DFT results

In0.9375Al0.0625As0.875Sb0.125/In0.625Al0.375As0.8125Sb0.1875 heterostructure, (001) orientation, at the in-plane lattice constant of GaSb
functional: HSE06 + SOC
CBO (In0.625Al0.375As0.8125Sb0.1875 relative to In0.9375Al0.0625As0.875Sb0.125): 0.397 eV
VBO (In0.9375Al0.0625As0.875Sb0.125 relative to In0.625Al0.375As0.8125Sb0.1875): 0.0638 eV
calculated band gap of In0.9375Al0.0625As0.875Sb0.125: 0.250 eV
calculated band gap of In0.625Al0.375As0.8125Sb0.1875: 0.711 eV

In0.1875Al0.125Ga0.6875As/In0.3125Ga0.6875As0.0625P0.9375 on GaAs(001)
functional: HSE06 + SOC
CBO (In0.3125Ga0.6875As0.0625P0.9375 relative to In0.1875Al0.125Ga0.6875As): 0.279 eV
VBO (In0.1875Al0.125Ga0.6875As relative to In0.3125Ga0.6875As0.0625P0.9375): 0.393 eV
calculated band gap of In0.1875Al0.125Ga0.6875As: 1.23 eV
calculated band gap of In0.3125Ga0.6875As0.0625P0.9375: 1.90 eV

In0.3125Al0.3125Ga0.375N/Al0.3125Ga0.6875N on ZnO(10−10)
functional: HSE06 + SOC
CBO (Al0.3125Ga0.6875N relative to In0.3125Al0.3125Ga0.375N): 0.680 eV
calculated band gap of In0.3125Al0.3125Ga0.375N: 2.76 eV
calculated band gap of Al0.3125Ga0.6875N: 3.51 eV

Ga0.25Al0.75P/Ga0.9375In0.0625As heterostructure, (001) orientation, at the in-plane lattice constant of GaAs
functional: HSE06 + SOC
CBO (Ga0.9375In0.0625As relative to Ga0.25Al0.75P): 0.110 eV
VBO (Ga0.25Al0.75P relative to Ga0.9375In0.0625As): -0.767 eV
calculated band gap of Ga0.25Al0.75P: 1.85 eV
calculated band gap of Ga0.9375In0.0625As: 1.19 eV